DFT results

Calculations on Zn3SnSeTe3 (P4/mmm) with r2SCAN yield a volume of 24.8 Å³/atom.
Calculations on K2NaSc3Se6 (Cm) with LDA yield a volume of 23.8 Å³/atom.
Calculations on orthorhombic Ca2F6Hg (Immm) ((001)-plane biaxial strain: +2.4%) with PET-MAD-S 1.6 (machine-learned potential) yield a volume of 14.1 Å³/atom.
Calculations on wurtzite BeTe (P6_3mc) ((11-20)-plane biaxial strain: +0.75%) with PET-OMat-S (machine-learned potential) yield a volume of 23.0 Å³/atom.
With PBEsol, we obtain for orthorhombic ordered Cd0.5Hg0.5S (Pmn2_1) a volume of 25.0 Å³/atom.
Calculations on monoclinic SnTi2Zn (C2/m) with HSE06 yield a volume of 17.1 Å³/atom.
With r2SCAN, we obtain for NaAgCdSiTe4 (I-4) a volume of 33.3 Å³/atom.
With MS-PBEl, we obtain for Li7AgO4 (P-43m) a volume of 9.4 Å³/atom.
Calculations on rhombohedral ordered Cd0.5Zn0.5Al0.5In1.5O4 (R3m) with r2SCAN+rVV10 yield a volume of 12.3 Å³/atom.
Calculations on Gd3ScO (Pm-3m) (at 1.5 GPa) with SevenNet-0 (machine-learned potential) (remark: not the ground state) yield a volume of 23.3 Å³/atom.
Calculations on IrAgCu2Al4 (Cmm2) with PET-OMat-S (machine-learned potential) yield a volume of 14.3 Å³/atom.
With BLYP+D3, we obtain for monoclinic Cl2FLu (C2/c) (pressure: 8 GPa) a volume of 18.1 Å³/atom.
With PBEsol, we obtain for rhombohedral Ba2CuMg (R3m) a volume of 39.1 Å³/atom.
Calculations on tetragonal ordered Mg0.5Hg0.5S (P-4m2) (pressure: 2 GPa) with PBEsol yield a volume of 23.2 Å³/atom.
With OFR2, we obtain for ScAlN2 (P3m1) (-0.75% uniaxial strain along [11-20]) a volume of 12.3 Å³/atom.
Calculations on tetragonal AgAl2NiRu (I4mm) with optB86b-vdW yield a volume of 13.7 Å³/atom.
With HSE06, we obtain for Au2AgCuIn2 (C2) a volume of 18.6 Å³/atom.
Calculations on Si5C (Imm2) (at 3 GPa) with GFN1-xTB (tight binding) yield a volume of 17.3 Å³/atom.
Calculations on tetragonal CuMoRh2 (I4/mmm) with PET-MAD-S 1.6 (machine-learned potential) yield a volume of 13.7 Å³/atom.
Calculations on tetragonal BrI2Li2Na (I4/mmm) with PET-MAD-S 1.6 (machine-learned potential) yield a volume of 26.8 Å³/atom.
With PBEsol, we obtain for orthorhombic B4Co4MnNi3 (Amm2) a volume of 8.5 Å³/atom.
Calculations on CaYTeSe (Cm) with MACE-MPA-0 (machine-learned potential) yield a volume of 27.7 Å³/atom.
Calculations on rhombohedral AlB (R3m) with r2SCAN+SOC yield a volume of 11.1 Å³/atom.
With PBEsol, we obtain for cubic CuGaLaSr (F-43m) a volume of 25.3 Å³/atom.